Calculated properties

rev-vdW-DF2 gives adsorbed Hf(NH2)(HI)I2 on Hf/N-terminated HfN(100) (remark: the program warned about an electronic state) a hafnium–nitrogen bond length in the adsorbate of 2.19 Å and a longest intra-adsorbate N-H bond length of 1.03 Å.